According to HSE06, LiSrBi (Pnma) has a calculated Eg (direct) of 1.04 eV.
At the r²SCAN+rVV10 level, OsO2F (C2221) shows a volume of 11.2 A^3/atom.